{"compound": "Li₃Ce₂ThSe₆", "space_group": "C2/m, monoclinic", "method": "r2SCAN meta-GGA", "calculated band gap with SOC [eV]": 0.00}
{"compound": "VFe2Ni", "space_group": "R-3m", "method": "r2SCAN meta-GGA", "electronic DOS at the Fermi energy [per eV per atom]": 0.59}